First-principles data

Crystal & Functional & Remark & Thermochemical threshold Eth(0 K) [eV] \\
\hline
gas-phase dissociative electron attachment e⁻ + GeMeF2 → GeF2 + CH3⁻ & B2GP-PLYP-D3(BJ)//ωB97X-D3(BJ) & not checked against measurements & 1.03 \\